| formula | symmetry | system | method | remark | result |
|---|---|---|---|---|---|
| layer of N adatoms on the (100) surface of Rh | - | 1.16 nm² cell | rev-vdW-DF2 | - | work function at an adsorbate density of 0.9 nm⁻² 5.42 eV; Bader net charge per adsorbed species (mean) at 0.9/nm² -0.78 e; work function at an adsorbate density of 3.4 nm⁻² 5.54 eV; Bader net charge per adsorbed species (mean) at 3.4/nm² -0.79 e; work function at an adsorbate density of 5.2 nm⁻² 5.59 eV; Bader net charge per adsorbed species (mean) at 5.2/nm² -0.80 e |
| Al3Ti | I4/mmm | free-standing 1.37 nm thick (112) film, D022 structure, 6 atomic layers | r2SCAN | this method missed its lab check on elements' work functions; magnetic here, unlike the bulk, perhaps spuriously | WF 4.16 eV |
| tantalum phosphide | I4_1md | freestanding 0.57-nm-thick (001)-oriented thin film, 4 atomic layers, unlike faces with the top one Ta-terminated, with 9 H atoms/nm² adsorbed in an ordered layer on the top face | PBEsol on rescaled r²SCAN geometries | this method missed its lab check on elements' work functions; the relaxation wasn't fully converged | work function Φ averaged over both faces 5.26 eV |
| cobalt | P6_3/mmc | freestanding 1.19-nm-thick (0001)-oriented thin film, 6 atomic layers, with 9.6 N atoms/nm² adsorbed in an ordered layer on the top face | RPBE on rescaled PBEsol geometries | this method missed its lab check on elements' work functions | work function Φ averaged over both faces 5.34 eV |
| Cu | Fm-3m | free-standing 1.24 nm thick (111) film, 6 atomic layers, with 9 Cl atoms/nm² adsorbed in an ordered layer on the top face | r2SCAN | this method missed its lab check on elements' work functions | work function Φ averaged over both faces 5.06 eV |
| titanium aluminide | P4/mmm | suspended 1.28 nm diameter [100]-oriented nanowire, indices of the four-atom cell, 32 atoms per repeat, as Al16Ti16 | PBEsol on rescaled r²SCAN geometries | this method missed its lab check on elements' work functions | WF 3.81 eV |
| an adlayer of EtCp on Ir(100) | - | 1.86 nm² cell | rev-vdW-DF2 | - | work function at an adsorbate density of 2.1 nm⁻² 3.95 eV; Bader net charge per adsorbed species (mean) at 2.1/nm² -0.25 e; work function at an adsorbate density of 2.7 nm⁻² 3.75 eV; Bader net charge per adsorbed species (mean) at 2.7/nm² -0.30 e |
| dimolybdenum nitride | I4_1/amd | freestanding 1.12-nm-thick (101)-oriented thin film, 18 atomic layers, both faces Mo-terminated and cut 0.94 Å above the next Mo/N layer | r2SCAN | this method missed its lab check on elements' work functions | WF 3.93 eV |